Simulation summary

According to binary-encounter-Bethe (BEB) theory on Hartree-Fock orbitals with an ωB97M-V threshold, gaseous AlH2(NEtMe2) (name: (ethyldimethylamine)dihydridoaluminium) (remark: this method missed its lab check) has a peak value of the total electron ionisation cross-section Q_ion of 17.1 Å².

At the PBEsol on HSE06 geometries level, C on B's site next to a vacancy of N in h-BN (space group P63/mmc) (at the measured lattice, charge +1, spin 1/2, about C2v symmetry, nucleus: B with 3 N at 1.44 to 1.45 Å, 5.16 Å from the atom with the most spin, mean of 2 alike) shows an isotropic ¹¹B hyperfine coupling constant of 7.64 MHz, an axial part b of the boron-11 hyperfine tensor (where A∥ = a + 2b) of 1.04 MHz, a ¹¹B nuclear quadrupole coupling eQV_zz/h of 3.46 MHz and a local spin population from Voronoi analysis of 0.007 electrons.